First-principles data

crystal, case, method, remark, "d_Al-F (new bond, product) [Å]", "d_O-H (new bond, product) [Å]"
"fluorinated α-Al2O3(1-102), with 8.2 terminal F and 8.2 bridging F per nm²", "etch step *AlF3 + *O + HF(g) + HF(g) → *AlF3-F + *O-H + HF(g), where F is shared with Al (HF splitting its H-F bond over AlF3 and O, with a second HF as the proton's relay), lateral cell area of 1.22 nm²", r2SCAN+rVV10, "the surface is metastable, as it has a lower form", 1.82, 1.00